crystal; space group; case; functional; remark; result
SnCdSeTe; P63mc; -; rVV10; -; E_form -0.28 eV per atom
Ti2InN; R3m; -; r2SCAN meta-GGA; -; "density of states N(E) averaged over approximately E_F ± 0.2 eV 0.554 states/eV per atom; mean carrier speed at the Fermi energy 2.869 10⁵ m/s; Drude plasma energy ħω_p averaged over directions 3.388 eV; ab-plane unscreened plasma frequency 3.745 eV; ħω_p,c 2.529 eV; bulk resistivity × MFP, directional mean 16.08 10⁻¹⁶ Ω m²"
HfZr2S6; C2/m; -; AM05; doubtful: it includes the strain energy of another functional's geometry; E_form -1.43 eV per atom
FeMn3Al2; P4/mmm; -; DFT (PBEsol); -; "density of states N(E) averaged over approximately E_F ± 0.4 eV 1.084 states/eV per atom; frequency of the highest optical mode at Γ in the computed cell 373.3 1/cm; largest local spin magnetic moment μ_spin 2.076 Bohr magnetons"
Au2Ag8InSb; C2/m; at 2.5 GPa; HSE12; -; calculated VBM–CBM gap 0.00 eV
AgPbTeF; P4/nmm; -; mBJ; -; directional harmonic mean hole mass ⟨1/m_h*⟩⁻¹ 0.777 m₀
Ag2CdGeS2Te2; Fmm2; -; SCAN+rVV10; -; E_form -0.25 eV per atom
In4AuSb5; Imm2; fixed In4GaSb5 cell; HSE12s; -; density of states N(E) averaged over approximately E_F ± 0.2 eV 0.460 states/eV per atom
YBiO2I2; P4mm; -; MS2; -; electron band mass 0.26 m₀
ZrTaRu2; P4/mmm; -; DFT (PBEsol); without LO-TO splitting; ω_max(Γ) 210 1/cm
Ru6ZnGaSn4; P6/mmm; -; BLYP+SOC; -; "density of states N(E) averaged over approximately E_F ± 0.4 eV 1.135 states/eV per atom; largest local spin magnetic moment μ_spin 0.460 Bohr magnetons; largest orbital moment magnitude on any atom 0.051 Bohr magnetons"
Na2CuAs; Cmcm; +2% [001] uniaxial strain; r2SCANh; -; "calculated min. direct gap 1.433 eV; E_strained − E_unstrained 1.250 meV per atom; axial stress under uniaxial loading (tensile positive) 0.941 GPa"
TaCu3Al2; P4/mmm; -; DFT-LDA; -; E_form -0.16 eV per atom
HgHBr; P1; on the lattice of HgHI; HSE06+D3(BJ); -; calculated min. direct gap 2.580 eV
La2Rh3Zn; R-3m; -; r2SCAN meta-GGA; -; bulk resistivity × MFP, c direction 14.44 10⁻¹⁶ Ω m²
HfGeSi2O8; Immm; -; DFT-LDA; -; calculated VBM–CBM gap 2.54 eV